DFT (PBE) predicts that spinel MgAl2S4 has a formation energy from the elements of -1.32 eV per atom.
DFT (PBEsol) gives AlZrC2 (space group R-3m, no. 166) a formation energy from the elements of -0.08 eV per atom.
DFT (PBEsol) predicts that HfZrGeSi (space group P4/mmm, no. 123) has a ρ(300 K) of 35.5 μΩ-cm.
DFT (r2SCAN) gives TaNbMoC2 (space group R3m, no. 160) a cell volume per atom of 12.4 Å3/atom.
PBE+D3(BJ) gives Ga2AlP3 (space group I-4m2) (on the lattice of In2AlP3) a calculated bandgap of 0.95 eV.
DFT (LDA) gives InAl2As3 (space group P3m1) a calculated lowest direct band-gap energy E_dir of 0.852 eV.
DFT (PBEsol) gives 3R-ScCuO2 (at 7.5 gigapascals) an a-axis lattice constant of 3.138 Å, a cell parameter along the c axis of 16.90 Å, a theoretical density of 4.857 g cm⁻³, a mean NN distance of 1.868 Å, a minimum first-shell distance around Cu of 1.797 Å and a longest Cu–X distance (X = first-shell neighbor) of 1.797 Å. Experimentally, ScCuO2 (delafossite, R-3m) at ambient pressure has a = 3.22, c = 17.099 Å.
PET-OMAD-S (machine-learned potential) predicts that Pb2NH (space group R-3m, no. 166) has a B0 of 53 GPa.